First-principles data

## Lu2NbVO8 in I-4m2
MACE-MPA-0 (machine-learned potential) results
bulk modulus: 145 GPa

## Ir2Co2NiAl5 in P2/m
PET-OMat-S (machine-learned potential) results
bulk modulus: 188 GPa

## ordered Ta0.5Nb0.5W2Mo in P-4m2, tetragonal
HSE results
bulk modulus: 286 GPa

## Al3ZnSc2 in P63/mmc, hexagonal
GGA-PBEsol results
bulk modulus: 91 GPa